Compound & Space group & Functional & Volume [Å³ per atom] \\
\hline
TaNi6Cu & P-6m2 & r²SCAN & 11.4 \\
HfTiBiAs & P-6m2 & r²SCAN & 21.2 \\